At the PET-MAD-S 1.6 (machine-learned potential) level, Pd4Si [Cmmm] shows a volume of 15.2 Å³ per atom.

According to r2SCAN+D3(BJ), TaNbSb2O10 [Amm2] has a volume of 16.7 Å³ per atom.

According to r²SCAN, SiGeO4 [P1] (at 4 GPa) (remark: without LO-TO splitting) has a highest zone-center phonon of 1120 cm⁻¹.

According to HSE06, MgZn3STe3 [R3m] has a calculated band gap of 2.10 eV.